We ran HSE on monoclinic Ag1 P3 Se6 [C2, No. 5] and found that its computed band gap is 1.43 eV.